DFT results

- non-crystalline Ge16Si40Te44: r²SCAN with HSE06's shift (remark: a learned potential made the glass; this method failed a lab check: Tauc gap, between like materials) calculated Eg (Tauc) 0.786 eV
- amorphous Si67La33 oxide: r²SCAN+U with HSE06's shift (remark: a learned potential made the glass) calculated Eg (Tauc) 6.432 eV, refractive index at 633 nm 1.704
- non-crystalline Ge5Sb20Se58S17: r²SCAN with HSE06's shift calculated Eg (Tauc) 1.606 eV, refractive index at 1550 nm 2.720
- non-crystalline Si0.69Al0.25La0.06O0.651N0.796: r²SCAN+U with HSE06's shift (remark: a learned potential made the glass) calculated Eg (Tauc) 4.999 eV, refractive index at 633 nm 1.864
- non-crystalline Ge27As20Te53: r²SCAN with HSE06's shift (remark: a learned potential made the glass; this method failed a lab check: Tauc gap, between like materials) calculated Eg (Tauc) 0.594 eV
- non-crystalline Sb59Te30S11: r²SCAN with HSE06's shift (remark: a learned potential made the glass; this method failed a lab check: Tauc gap, between like materials) calculated Eg (Tauc) 0.446 eV
- non-crystalline Sb44Te56: r²SCAN with HSE06's shift (remark: a learned potential made the glass; this method failed a lab check: Tauc gap, between like materials) calculated Eg (Tauc) 0.629 eV
- amorphous Sb18Ga8Te74: r²SCAN with HSE06's shift (remark: a learned potential made the glass; this method failed a lab check: Tauc gap, between like materials) calculated Eg (Tauc) 0.620 eV
- non-crystalline Si0.84La0.16O0.289N1.087: r²SCAN+U with HSE06's shift (remark: a learned potential made the glass) calculated Eg (Tauc) 4.204 eV, refractive index at 633 nm 2.041
- amorphous Si71Al19La10 oxynitride with 36% N: r²SCAN+U with HSE06's shift (remark: a learned potential made the glass) calculated Eg (Tauc) 4.987 eV, refractive index at 633 nm 1.786
- amorphous As30Ge15Sb13Te42: r²SCAN with HSE06's shift (remark: a learned potential made the glass; this method failed a lab check: Tauc gap, between like materials) calculated Eg (Tauc) 0.646 eV
- non-crystalline (SiO2)0.765(Al2O3)0.123(La2O3)0.111: r²SCAN+U with HSE06's shift (remark: a learned potential made the glass) calculated Eg (Tauc) 6.483 eV, refractive index at 633 nm 1.648
- non-crystalline As17Te28Se55: r²SCAN with HSE06's shift calculated Eg (Tauc) 1.165 eV, refractive index at 1550 nm 3.144
- non-crystalline (SiO2)0.775(La2O3)0.156(BaO)0.069: r²SCAN+U with HSE06's shift (remark: a learned potential made the glass) calculated Eg (Tauc) 6.382 eV, refractive index at 633 nm 1.696
- amorphous Ge8Se60Te32: r²SCAN with HSE06's shift calculated Eg (Tauc) 1.150 eV, refractive index at 1550 nm 3.102
- amorphous Si60La30P10 oxide: r²SCAN+U with HSE06's shift (remark: a learned potential made the glass) calculated Eg (Tauc) 6.668 eV, refractive index at 633 nm 1.662